## Pd2SO (space group Fmmm, orthorhombic)
PET-OMAD-S (machine-learned potential) results
shear modulus (Hill average): 21.61 GPa
Young's modulus (Hill average): 61.26 GPa
highest zone-centre vibration of the computed cell: 481.3 cm⁻¹
energy of mixing from PdO and PdS in the P42/mmc structure: 74.09 meV/atom
Poisson's ratio (Hill average): 0.417
longitudinal speed of sound in a polycrystal: 4.602 km/s

## ordered LiBa0.5Ca0.5Sb0.5As0.5 (space group C2/m, monoclinic)
MACE-MPA-0 (machine-learned potential) results
shear modulus (Hill average): 25.64 GPa
Young's modulus (Hill average): 62.43 GPa
highest zone-centre vibration of the computed cell: 366.5 cm⁻¹
energy of mixing from Li2BaCaAs2 and Li2BaCaSb2 in the P-3m1 structure: 15.17 meV/atom
Poisson's ratio (Hill average): 0.217
longitudinal speed of sound in a polycrystal: 4.132 km/s